{"compound": "Co5Fe2(100)", "space_group": "C2/m, No. 12", "system": "slab thickness = 12.2 Å", "method": "DFT (PBE)", "remark": "doubtful: it includes the strain energy of another functional's geometry", "surface energy per unit area [J m-2]": 2.31}
{"compound": "chalcostibite CuSbS2", "space_group": "Pnma", "system": "(100) surface, 9.0 Å film", "method": "DFT (PBEsol)", "surface energy per unit area [J m-2]": 0.45}
{"compound": "CaCoNiP2(100)", "space_group": "I-4m2, No. 119", "system": "slab thickness = 7.7 Å", "method": "PET-OMat-S (machine-learned potential)", "surface energy per unit area [J m-2]": 1.07}
{"compound": "zinc germanium nitride (ZnGeN2)", "space_group": "R3m, No. 160", "system": "(11-20) slab, slab thickness = 9.5 Å", "method": "DFT (PBEsol)", "surface energy per unit area [J m-2]": 1.28}
{"compound": "copper(I) oxide (Cu2O)", "space_group": "Pn-3m, No. 224", "system": "(111) slab, slab thickness = 7.5 Å", "method": "PET-OMat-S+D3(BJ) (machine-learned potential)", "surface energy per unit area [J m-2]": 1.21}
{"compound": "AlInO3(11-20)", "space_group": "R3c, No. 161", "system": "slab thickness = 10.3 Å", "method": "WC", "remark": "doubtful: it includes the strain energy of another functional's geometry", "surface energy per unit area [J m-2]": 1.50}
{"compound": "Al2CuNi(110)", "space_group": "P4/mmm, No. 123", "system": "slab thickness = 8.3 Å", "method": "DFT (PBEsol)", "remark": "doubtful: it includes the strain energy of another functional's geometry", "surface energy per unit area [J m-2]": 1.56}
{"compound": "HgMgS2(110)", "space_group": "P4/mmm, No. 123", "system": "slab thickness = 8.0 Å", "method": "PET-OMat-S (machine-learned potential)", "surface energy per unit area [J m-2]": 0.24}
{"compound": "beta-lithium aluminide(110)", "system": "slab thickness = 11.2 Å", "method": "DFT (PBE)", "surface energy per unit area [J m-2]": 0.74}
{"compound": "AsGaIn2Sb2(010)", "space_group": "Imm2, No. 44", "system": "slab thickness = 13.3 Å", "method": "r2SCAN meta-GGA", "surface energy per unit area [J m-2]": 0.48}
{"compound": "BiAs", "space_group": "C2/m", "system": "(100) surface, 3.6 Å film", "method": "DFT (PBE)", "remark": "doubtful: it includes the strain energy of another functional's geometry", "surface energy per unit area [J m-2]": 0.11}
{"compound": "AlN3Sc2(001)", "space_group": "Immm, No. 71", "system": "slab thickness = 4.6 Å", "method": "PET-OMat-S (machine-learned potential)", "surface energy per unit area [J m-2]": 2.81}
{"compound": "AlGaN2(11-20)", "space_group": "P3m1, No. 156", "system": "slab thickness = 7.9 Å", "method": "RPBE", "remark": "doubtful: it includes the strain energy of another functional's geometry", "surface energy per unit area [J m-2]": 1.85}
{"compound": "Ge4Se2SnTe3(010)", "space_group": "Cm, No. 8", "system": "slab thickness = 8.2 Å", "method": "rSCAN", "remark": "doubtful: it includes the strain energy of another functional's geometry", "surface energy per unit area [J m-2]": 0.17}
{"compound": "WZ indium(III) arsenide(10-10)", "system": "slab thickness = 3.8 Å", "method": "RPBE", "remark": "doubtful: it includes the strain energy of another functional's geometry", "surface energy per unit area [J m-2]": 0.28, "experiment": "InAs (F-43m): surface energy 0.43 J/m² (single crystal, (110) face, indentation)"}
{"compound": "Cd2IP(11-20)", "space_group": "P3m1, No. 156", "system": "slab thickness = 6.5 Å", "method": "DFT (PBEsol)", "surface energy per unit area [J m-2]": 0.28}